DFT results

CaMg2Sb2 (P-3m1), -1.2% uniaxial strain along [1-100] by GW (G0W0@PBE) -> calculated electronic band gap 1.51 eV
Cd6ZnSTe6 (Cm), +1% biaxial strain in the (100) plane, other dimensions held by HSE06@PBE -> calculated electronic band gap 1.37 eV
CoPtCu6 (P-6m2) by GGA-PBE -> calculated electronic band gap 0.00 eV
Pb3CdTe4 (R-3m) by GGA-PBE -> calculated electronic band gap 0.34 eV
RuCo4Si10 (C2/m), +1.5% uniaxial strain along [010] by GGA-PBE -> calculated electronic band gap 0.00 eV
ferroelectric LiNbO3, +1% uniaxial strain along [1-100] by GGA-PBE -> calculated electronic band gap 3.48 eV [lab value: LiNbO3 (R3c): optical gap = 3.9 eV (single crystal, 298 K, approximate, absorption edge near 320 nm, undoped, unreduced)]
Hf3VS8 (P2/m) by DFT-LDA -> calculated electronic band gap 0.00 eV
YScInN3 (Imm2) by GGA-PBE -> calculated electronic band gap 1.17 eV
Ga2Al2PAs3 (P-4m2) by DFT-LDA -> calculated electronic band gap 1.06 eV
MgZn4O5 (R3m), +0.5% biaxial strain in the (0001) plane by r²SCAN -> calculated electronic band gap 1.45 eV [lab value: Zn0.8Mg0.2O (alloy, wurtzite, P63mc): optical gap = 3.75 eV (film, 300 K, nominal composition, Mg fraction 0.1725 by EDX, Tauc plot of absorption)]
CuGaS2 (Fdd2) by DFT-LDA -> calculated electronic band gap 0.72 eV [lab value: CuGaS2 (phase not stated): band gap = 2.4 eV (direct)]
AgCl (P63mc) by GGA-PBEsol -> calculated electronic band gap 1.04 eV [lab value: AgCl (phase not stated): band gap = 3.2 eV (50 K)]
Sc2InGaO6 (R3), R3 order with 62% unlike pairs by PBE0 -> calculated electronic band gap 5.26 eV
zinc-blende CdSe (F-43m) by HSE06@PBE -> calculated electronic band gap 1.38 eV [lab value: band gap = 1.7 eV (sphalerite, 300 K, direct)]
FeCl3, isolated sheet by PW91 (remark: not the ground state) -> calculated electronic band gap 0.46 eV
PbHg5S2Se4 (Cm) by GGA-PBEsol -> calculated electronic band gap 0.00 eV